DFT results

Compound & Symmetry & Case & Method & Remark & net magnetic moment μ [μB/atom] \\
\hline
WRh2Co & Ama2 & (010) surface, 9.2 Å film & r²SCAN & doubtful & 0.36 \\